crystal, case, functional, remark, Wiberg bond index of the Zn–S bond to the leaving group, IAO partial charge of the central Zn [e], IAO charge on the leaving S [e], "WBI(Zn–O, forming)"
transition state 2 for oxidative attack of aqueous H₂O₂ on the Zn-S bond of the ZnS model cluster Zn(OH)(H₂O)₂-SH, "3 further explicit waters, etchant at 1 mol/L, multistep oxidation; at this point: Zn-O forms, S-O forms, Zn-S breaks, O-O breaks and H transfer", ωB97M-V/SMD//B3LYP-D4, "probably too high, as this functional overestimates saddles with a long O-O bond", 0.21, 1.53, -0.59, 0.10